| Crystal | Space group | Case | Theory | Surface energy [J/m2] | experiment |
|---|---|---|---|---|---|
| Rb₂AsCl₅(100) surface | #107 | - | r2SCAN+rVV10 | 0.22 | - |
| LaSnBi | Cmcm | (131) surface | r2SCAN+rVV10 | 0.90 | - |
| omega-Zr(10-11) surface | - | - | r2SCAN | 1.82 | Zr (α (hcp), P63/mmc): mean surface energy = 1.9 J/m² |
| Fe₃Au(111) surface | #123 | - | r2SCAN | 1.82 | - |